Fe3As2O8 (P-1), +1% biaxial strain in the (001) plane by r2SCAN+rVV10 => highest spin magnetic moment among all atomic sites 3.498 μ_B
Nb₂Se₃ (P2₁/m, monoclinic), +4.5% shear strain between [001] and [010] by r²SCAN => average nearest-neighbour interatomic distance 2.570 Å, shortest Se–neighbor distance in the first coordination shell 2.516 Å, longest Se bond length in the first coordination shell 3.031 Å